Calculated properties

## WMoSO$_{3}$, 2D form
PBEsol+U results
alloy formation energy referenced to the corresponding WMoO$_{4}$ and WMoS$_{4}$ sheets: 37.55 meV/atom

## WMoS$_{3}$O, 2D form
PBEsol+U results
alloy formation energy referenced to the corresponding WMoO$_{4}$ and WMoS$_{4}$ sheets: 47.83 meV/atom